Calculated properties

* Ca$_{3}$Hf$_{2}$PbO$_{9}$ in P-3m1: r2SCAN meta-GGA (remark: without LO-TO splitting) highest phonon wavenumber at q = 0 (without LO–TO splitting) 851 cm⁻¹
* NbWSi in Pnma: PET-OMat-S (machine-learned potential) (remark: without LO-TO splitting) highest phonon wavenumber at q = 0 (without LO–TO splitting) 437 cm⁻¹
* ordered BeSn$_{0.5}$Si$_{0.5}$As$_{2}$ in I-4, under biaxial strain of -0.8% in the (110) plane: PET-OMat-S (machine-learned potential) (remark: without LO-TO splitting) highest phonon wavenumber at q = 0 (without LO–TO splitting) 558 cm⁻¹
* PdCu3 in I4/mmm: DFT (PBEsol) (remark: without LO-TO splitting) highest phonon wavenumber at q = 0 (without LO–TO splitting) 252 cm⁻¹
* YNbGe in P4/nmm: HISS (remark: without LO-TO splitting) highest phonon wavenumber at q = 0 (without LO–TO splitting) 261 cm⁻¹
* ordered Ga$_{0.375}$Al$_{0.625}$P in R3m: DFT (PBEsol) (remark: without LO-TO splitting) highest phonon wavenumber at q = 0 (without LO–TO splitting) 473 cm⁻¹
* Li$_{2}$CuPS$_{4}$ in I-4: DFT (PBEsol) (remark: without LO-TO splitting) highest phonon wavenumber at q = 0 (without LO–TO splitting) 506 cm⁻¹
* ordered LiCdP$_{0.5}$Sb$_{0.5}$ in R3m: DFT (PBEsol) (remark: without LO-TO splitting) highest phonon wavenumber at q = 0 (without LO–TO splitting) 311 cm⁻¹
* In$_{2}$SnS in I-42d, under biaxial strain of -0.75% in the (001) plane: DFT (PBEsol) (remark: without LO-TO splitting) highest phonon wavenumber at q = 0 (without LO–TO splitting) 229 cm⁻¹
* MgZnGa in P6$_{3}$/mmc: DFT (PBEsol) (remark: without LO-TO splitting) highest phonon wavenumber at q = 0 (without LO–TO splitting) 265 cm⁻¹
* BiSbGeO$_{5}$ in Cm, under uniaxial strain of +1.6% in the [001] direction: r2SCAN meta-GGA (remark: without LO-TO splitting) highest phonon wavenumber at q = 0 (without LO–TO splitting) 896 cm⁻¹
* ordered BiAsS$_{0.5}$Te$_{2.5}$ in R3m: rVV10 (remark: without LO-TO splitting) highest phonon wavenumber at q = 0 (without LO–TO splitting) 203 cm⁻¹
* Be$_{3}$ZnSe$_{4}$ in P-43m, at 5 gigapascals: DFT (PBEsol) (remark: without LO-TO splitting) highest phonon wavenumber at q = 0 (without LO–TO splitting) 592 cm⁻¹
* Ba$_{2}$La$_{4}$SO$_{7}$ in R3m, under biaxial strain of +4.5% in the (0001) plane: PET-OMAD-S+D3(BJ) (machine-learned potential) (remark: without LO-TO splitting) highest phonon wavenumber at q = 0 (without LO–TO splitting) 453 cm⁻¹
* MgGeSe$_{2}$ in P-3m1: r2SCAN meta-GGA (remark: without LO-TO splitting) highest phonon wavenumber at q = 0 (without LO–TO splitting) 272 cm⁻¹
* Rb3P in P63/mmc: DFT (PBEsol) (remark: without LO-TO splitting) highest phonon wavenumber at q = 0 (without LO–TO splitting) 157 cm⁻¹